Computed values

Crystal & Case & Functional & Remark & Result \\
\hline
vacant O site with NH introduced, near the interface of amorphous SiO$_{2}$ on amorphous InGaZnO$_{4}$ & depth in a-InGaZnO$_{4}$ = 3.3 Å, relative to interface 1 & HISS & one site in one model; shallow levels aren't counted; the passivant doesn't stay bonded at the defect; includes a wider rearrangement of the stack; a more oxidized form may be more stable; its depth differs with its charge & stable charge state at the a-InGaZnO$_{4}$ VBM 6 e \\
near-interface Ga vacancy in an a-HfO$_{2}$/a-InGaZnO$_{4}$ stack & depth in a-InGaZnO$_{4}$ = 1.0 Å, relative to interface 1 & DFT-HSE06 & one site in one model; shallow levels aren't counted; includes a wider rearrangement of the stack; a broken-symmetry spin state & stable charge state at the a-InGaZnO$_{4}$ VBM 4 e; q at E$_{F}$ = E$_{CBM}$ of amorphous InGaZnO$_{4}$ -1 e \\